DFT results

ordinary-density a-SiO2 constructed with a bond-switching algorithm, reaction Si-O + NH3 → Si-NH2 + H-O of one molecule with one Si-O bond, for cleavage of one 1.63 Å bond selected for a low transition-state energy, where the attacked Si has 4 O neighbors and the departing O has 2 Si neighbors, with an Si–O–Si angle of 133°
functional: r2SCAN+rVV10
remark: the glass is a bond-switching model; other bonds change too
zero-point correction to the energy of the molecule beside the bond before it reacts (relative to the free gas and the empty glass): 0.15 eV